DFT results

- β-Ga2O3 (C2/m), K on Ga's site, on the 4i site with 6 O neighbours at a mean 2.00 Å, with the pure elements as reservoirs: rev-vdW-DF2 with HSE06 band edges (remark: a lower state may be missing; not converged with the cell's size; not checked against measurements) energy of defect formation with the Fermi level at the gap centre 5.96 eV, most stable charge state with the Fermi level at midgap -2 e
- IGZO (R3m), substitutional niobium impurity at the zinc site, Δμi = 0 for all elements, relative to the elemental phases: HSE06 hybrid DFT (remark: a hybrid suits this metal reservoir poorly; not checked against measurements) energy of defect formation with the Fermi level at the gap centre -5.23 eV, most stable charge state with the Fermi level at midgap 3 e, E_form at the VBM (q = +3) -9.78 eV
- 2H-tungsten(IV) selenide, substitutional hafnium impurity at the tungsten site, Δμi = 0 for all elements, relative to the elemental phases: HSE06 hybrid DFT (remark: a hybrid suits this metal reservoir poorly; not checked against measurements) energy of defect formation with the Fermi level at the gap centre -1.43 eV, most stable charge state with the Fermi level at midgap -1 e, E_form at the VBM (q = -1) -0.68 eV, E_form at the VBM (q = -2) 0.09 eV
- quartz (silicon(IV) oxide) (P3221), carbon in an interstitial position, Δμi = 0 for all elements, relative to the elemental phases: HSE06 hybrid DFT (remark: a lower state may be missing; not checked against measurements) energy of defect formation with the Fermi level at the gap centre 4.95 eV, most stable charge state with the Fermi level at midgap 0.00 e, E_form at the VBM (q = +4) -1.85 eV, E_form at the VBM (q = +2) -0.68 eV, E_form at the VBM (q = 0) 4.95 eV, E_form at the VBM (q = -1) 10.55 eV
- anatase TiO2 (I41/amd), interstitial As, with the pure elements as reservoirs: HSE06 hybrid DFT (remark: a lower state may be missing; an unsure finite-size correction; not checked against measurements) energy of defect formation with the Fermi level at the gap centre -3.28 eV, most stable charge state with the Fermi level at midgap 5 e, E_form at the VBM (q = +5) -12.48 eV
- α-gallium mononitride, substitutional arsenic impurity at the gallium site, Δμi = 0 for all elements, relative to the elemental phases: HSE06 hybrid DFT (remark: not checked against measurements) energy of defect formation with the Fermi level at the gap centre 2.25 eV, most stable charge state with the Fermi level at midgap 2 e, E_form at the VBM (q = +2) -0.96 eV
- ferroelectric LiTaO3 (R3c), Gd on Li's site, with the pure elements as reservoirs: HSE06 hybrid DFT (remark: the guest's 4f shell is frozen; not checked against measurements) energy of defect formation with the Fermi level at the gap centre -3.87 eV, most stable charge state with the Fermi level at midgap 2 e, E_form at the VBM (q = +2) -9.36 eV
- 3C-SiC (F-43m), Bi on C's site, with the pure elements as reservoirs: rev-vdW-DF2 with HSE06 band edges (remark: not converged with the cell's size; not checked against measurements) energy of defect formation with the Fermi level at the gap centre 8.16 eV, most stable charge state with the Fermi level at midgap 1 e
- hafnium zirconate (P21), boron in an interstitial position, chemically ordered alloy, elemental reservoirs (Δμi = 0 for all species): rev-vdW-DF2 with HSE06 band edges (remark: a lower state may be missing; not checked against measurements) energy of defect formation with the Fermi level at the gap centre 0.72 eV, most stable charge state with the Fermi level at midgap 3 e
- B-ditantalum pentoxide (C2/c), boron in an interstitial position, Δμi = 0 for all elements, relative to the elemental phases: r2SCAN with HSE06 band edges (remark: a lower state may be missing; not checked against measurements) energy of defect formation with the Fermi level at the gap centre -3.35 eV, most stable charge state with the Fermi level at midgap 3 e
- Si2ON2 (Cmc21), interstitial Ru, with the pure elements as reservoirs: rev-vdW-DF2 with HSE06 band edges (remark: a lower state may be missing; not checked against measurements) energy of defect formation with the Fermi level at the gap centre 5.29 eV, most stable charge state with the Fermi level at midgap 0.00 e
- yttrium aluminum garnet (Y3Al5O12), substitutional titanium impurity at the aluminum site, 16a site, 6-fold coordinated by O, average neighbour distance 1.92 Å, with elemental reservoirs: rev-vdW-DF2 with HSE06 band edges (remark: not checked against measurements) energy of defect formation with the Fermi level at the gap centre -0.48 eV, most stable charge state with the Fermi level at midgap 1 e
- In4AsP3 (P-43m), substitutional fluorine impurity at the phosphorus site, chemically ordered alloy, elemental reservoirs (Δμi = 0 for all species): HSE06 hybrid DFT (remark: not checked against measurements) energy of defect formation with the Fermi level at the gap centre -1.56 eV, most stable charge state with the Fermi level at midgap 0.00 e, E_form at the VBM (q = +2) -2.66 eV, E_form at the VBM (q = 0) -1.56 eV
- Al7InN8 (Cm), substitutional tantalum impurity at the aluminum site, ordered alloy, 4-fold N-coordinated 4b site, mean host bond length 1.90 Å, pure-element chemical potentials: rev-vdW-DF2 with HSE06 band edges (remark: not checked against measurements) energy of defect formation with the Fermi level at the gap centre 1.82 eV, most stable charge state with the Fermi level at midgap 2 e
- zinc-blende boron nitride, substitutional molybdenum impurity at the boron site, Δμi = 0 for all elements, relative to the elemental phases: rev-vdW-DF2 with HSE06 band edges (remark: not converged with the cell's size; not checked against measurements) energy of defect formation with the Fermi level at the gap centre 10.80 eV, most stable charge state with the Fermi level at midgap 1 e
- wurtzite InN (P63mc), interstitial Ti, with the pure elements as reservoirs: r2SCAN with HSE06 band edges (remark: an unsure finite-size correction; a lower state may be missing; not checked against measurements) energy of defect formation with the Fermi level at the gap centre -2.45 eV, most stable charge state with the Fermi level at midgap 4 e